LiCa$_{2}$NSe (P4/mmm) / HSE06 / calculated largest E$_{g}$ near the Fermi energy: 1.847 eV / calculated energy separation between the highest filled and lowest empty states: 1.847 eV
Cd4Hg3SeTe6 (P1), Sb substituting for Te (site 3 of 6), 1 in 12 / HSE06 (remark: doubtful: the cell isn't fully relaxed) / calculated largest E$_{g}$ near the Fermi energy: 0.468 eV / calculated energy separation between the highest filled and lowest empty states: 0.000 eV
Ruddlesden-Popper Ba2ZrO4 (I4/mmm), Bi substituting for Ba, 1 in 10 / r²SCANh / calculated largest E$_{g}$ near the Fermi energy: 2.008 eV / calculated energy separation between the highest filled and lowest empty states: 1.656 eV / net spin magnetic moment per cell: 1 μ_B / max. atomic spin moment m$_{s}$: 0.165 μ_B
Pb2SnSe2Te (P3m1), Cu substituting for Sn, 1 in 4 / HSE06 / calculated largest E$_{g}$ near the Fermi energy: 0.430 eV / calculated energy separation between the highest filled and lowest empty states: 0.000 eV
chalcopyrite zinc silicon phosphide / DD-r²SCANH / calculated largest E$_{g}$ near the Fermi energy: 2.071 eV / calculated energy separation between the highest filled and lowest empty states: 2.071 eV [observed: band gap 2.14 eV (124 K, pseudodirect or indirect, weak, E perpendicular to c, possibly defect-related, absorption)]
LiHfPtAl (F-43m) / rSCAN / calculated largest E$_{g}$ near the Fermi energy: 1.544 eV / calculated energy separation between the highest filled and lowest empty states: 1.544 eV
Ba3NiO4 (R-3c), La substituting for Ba, 1 in 12 / PBEsol (remark: doubtful) / calculated largest E$_{g}$ near the Fermi energy: 0.444 eV
FrRb2Ag3Sb2 (R-3m), neutral Fr vacancy, 32-atom cell / r²SCAN+D4 / calculated largest E$_{g}$ near the Fermi energy: 1.591 eV / calculated energy separation between the highest filled and lowest empty states: 0.000 eV
Nb$_{3}$Ni$_{5}$Sb$_{5}$ (C2) / N12 / calculated largest E$_{g}$ near the Fermi energy: 0.334 eV / calculated energy separation between the highest filled and lowest empty states: 0.334 eV
AuTlS$_{2}$ (P4/mbm) / SCAN+rVV10 / calculated largest E$_{g}$ near the Fermi energy: 0.210 eV / calculated energy separation between the highest filled and lowest empty states: 0.210 eV
Ruddlesden-Popper barium orthostannate (I4/mmm), titanium replacing tin (Ti$_{\mathrm{Sn}}$), 1 in 5 / HSE06 / calculated largest E$_{g}$ near the Fermi energy: 4.747 eV / calculated energy separation between the highest filled and lowest empty states: 4.747 eV
In$_{5}$P$_{4}$As (I-4) / PBEsol / calculated largest E$_{g}$ near the Fermi energy: 0.363 eV / calculated energy separation between the highest filled and lowest empty states: 0.363 eV